DFT results

r²SCAN gives LaNiZn [P6̄2m] a nearest-neighbour bond length d(Ni–Zn) of 2.53 angstrom and a nearest-neighbour bond length d(La–Ni) of 2.92 angstrom.
r²SCAN gives Co₃Ru [P6₃/mmc] a Fermi-level density of states of 1.08 per eV per atom.